DFT results

crystal; space group; theory; result
Y₈C₃Te₂; #2; DFT-r2SCAN; E_F-referenced center of mass of the occupied Te 5p partial DOS -4.16 eV
InGa₂Sb₃; #9; r2SCAN+rVV10; bulk modulus B 52 GPa
La3CeO6; R-3; r2SCAN+U; elastic constant C15 2.7 GPa
CsLi₂Cd₂F₇; #44; DFT-r2SCAN; effective mass of electrons 0.51 m_0
Pd₂PtBi; #123; DFT-r2SCAN; "optical reflectivity R at 450 nm 63 %; optical reflectivity R at 550 nm 66 %; optical reflectivity R at 633 nm 64 %; optical reflectivity R at 650 nm 62 %"
C7H8BNO2; P212121; r2SCAN+rVV10; "effective electron mass in the a direction 3.0 m_0; electron mass parallel to the b-axis 16 m_0; m_e*[001] 38 m_0"
K2NbBr4F2; C2/m; DFT-HSE06; calculated energy gap 2.64 eV
Ba8AgO2; C2/c; r2SCAN+rVV10; silver site moment -0.04 μB
Y₂Al₂Ge₂C; #139; DFT-r2SCAN; "absorptive part of the interband relative permittivity at 3 eV 12; absorptive part of the interband relative permittivity at 5 eV 11"
Na₃Sc₃ZrS₈; #166; DFT-r2SCAN; V/N 21.4 Å³ per atom
Co₂O(PO₄); #141; r2SCAN+U; "Co 3d contribution to N(E_F) in states per eV per Co atom 0.23; P 3p contribution to N(E_F) in states per eV per P atom 0.003; O 2p contribution to N(E_F) in states per eV per O atom 0.089"
NaCrSi₂O₆; #15; r2SCAN+U; "electron DOS effective mass 3.4 m_0; effective DOS N_c (T = 300 K) 1.5e+20 per cm³; ΔE to next CB (same spin) 0.00 eV; energy of the opposite-spin conduction band minimum above the CBM 0.86 eV; hole effective mass m_p* 5.0 m_0; valence-band density-of-states effective mass 4.5 m_0"
Zr₂V₁₂P₇; #174; DFT-r2SCAN; N(E_F) 0.52 per eV per atom
Sb₈S₃; #166; r2SCAN+rVV10; electronic density of states N(E_F) with SO coupling 0.06 per eV per atom
Ba3Cu2O6; I4/mmm; DFT-r2SCAN; "avg. Bader vol. (Ba) 22.5 Å3; avg. Bader vol. (Cu) 9.9 Å3; avg. Bader vol. (O) 13.4 Å3"
MnSn₄Se₅; #79; r2SCAN+rVV10; bulk modulus B 38 GPa
C₆H₉ClN₂O₂; #15; r2SCAN+rVV10; "avg. Bader vol. (C) 7.8 Å3; avg. Bader vol. (H) 4.6 Å3; avg. Bader vol. (O) 14.1 Å3; avg. Bader vol. (N) 13.1 Å3; avg. Bader vol. (Cl) 33.0 Å3"
Ca8Ag2Au; C2/m; DFT-r2SCAN; formation energy from the elements -0.26 eV per atom
vanadium dioxide; #62; r2SCAN+U; V–O nearest-neighbor distance 1.77 Å
Nb₄Au₂CN; #164; DFT-r2SCAN; maximum ρλ over the transport axes 19.1 ×10⁻¹⁶ Ω m²
Ag2SeS3; Cc; r2SCAN shifted to the HSE06 gap; "calculated blueshift of the absorption onset from the bandgap 0.11 eV; energy at which direct absorption first reaches 10 per micrometre 2.67 eV; absorption coefficient at 589 nm from direct transitions 0.00 per μm; ideal solar cell efficiency for a 0.5 μm thick absorber with direct absorption only 14.3 %"
Mg2PdGa; P21/m; DFT-r2SCAN; "abs. cross section per particle volume (small sphere in water, 400–700 nm) 18 μm²/μm³; abs. cross section per particle volume (small sphere in water, 700–1350 nm) 3.0 μm²/μm³"
Ce₅Ta₂O₁₂; #12; r2SCAN+U; "Ta–O nearest-neighbor distance 1.96 Å; Ce–O nearest-neighbor distance 2.40 Å"
NaPuMoO₄(SO₄); #82; DFT-r2SCAN; "distance to the convex hull 4 meV/atom; cohesion energy 5.29 eV per atom; crystal density 5.68 g cm⁻³; formation enthalpy with spin-orbit coupling -2.313 eV per atom"
ScCu₆Ga₄; #187; DFT-r2SCAN; N(E_F) 0.32 per eV per atom
LaInBi₃; #11; r2SCAN+rVV10; "avg. Bader vol. (La) 25.1 Å3; avg. Bader vol. (In) 28.4 Å3; avg. Bader vol. (Bi) 35.9 Å3"
V₆Ru₅Pt; #65; DFT-r2SCAN; net magnetic moment μ 0.57 Bohr magnetons per atom
LaNbSi₃; #194; DFT-r2SCAN; "modulus of the niobium nuclear quadrupole coupling e²Qq/h 42.6 MHz; highest Nb NQR frequency 7.10 MHz; V_zz(Si) -1.48 ×10²¹ V/m²; quadrupole asymmetry parameter for silicon 0.92"
Mg₃Ni₄In; #123; DFT-r2SCAN; "V_zz(Ni) 0.41 ×10²¹ V/m²; quadrupole asymmetry parameter for nickel 0.10; modulus of the nickel nuclear quadrupole coupling e²Qq/h 1.59 MHz; highest Ni NQR frequency 0.795 MHz; V_zz(In) 0.58 ×10²¹ V/m²; quadrupole asymmetry parameter for indium 0.00"
Na₂CuHgCl₆; #1; r2SCAN+U+rVV10; "V_zz(Cu) -12.7 ×10²¹ V/m²; quadrupole asymmetry parameter for copper 0.01; modulus of the copper nuclear quadrupole coupling e²Qq/h 67.5 MHz; highest Cu NQR frequency 33.7 MHz"
Mg2Bi; I4/mmm; DFT-r2SCAN; Mg–Bi nearest-neighbor distance 2.99 Å
PtTe; #131; r2SCAN+rVV10; electronic density of states N(E_F) with SO coupling 0.09 per eV per atom